Calculated properties

Formula & Symmetry & Method & Remark & Result \\
\hline
CaMg2Se3 & Immm & GW (G₀W₀@r²SCAN) & - & calculated Eg^dir 3.728 eV \\
Li2PdIn & #216 & HISS & - & calculated VBM–CBM gap 0.00 eV \\
CaCd2C3N6 & C2/m & PBEsol & doubtful: it relaxed to a cell whose proportions differ from the given one's by over 8% & static εr 10.7 \\
NbFe4Pd & #216 & r²SCAN+rVV10 & - & formation enthalpy -0.07 eV atom⁻¹ \\